DFT results

With SG4, we obtain for trigonal Y2SSeH2(11-20) surface (P-3m1) (d_slab = 5.6 Å) an ionization energy of 4.64 eV. Calculations on a neutral Mo vacancy (next to 1 S and 5 Se) in a sheet of Mo3S2Se4 (27-atom cell) with PBEsol (remark: doubtful) yield an ionization energy of 5.02 eV. Calculations on monoclinic MoBaO4(100) surface (P21/m) (d_slab = 13.8 Å) with HLE17 yield an ionization energy of 7.70 eV. Calculations on triclinic MnCa2N3(001) surface (P-1) (d_slab = 11.5 Å) with r2SCAN yield an ionization energy of 3.09 eV. Calculations on the (100) surface of BaHgAsF (P4/nmm) (4.4 Å film) with PBEsol+D3(BJ) yield an ionization energy of 3.30 eV. With r2SCAN, we obtain for tetragonal Al2GaBN4(100) surface (I-4) (d_slab = 4.2 Å) an ionization energy of 5.47 eV. With PBEsol+D3(BJ), we obtain for trigonal AuInSb2(11-20) surface (P3m1) (d_slab = 6.4 Å) an ionization energy of 4.54 eV. Calculations on the (001) surface of Ba4GeBr4 (C2/m) (10.0 Å film) with r2SCAN yield an ionization energy of 3.06 eV.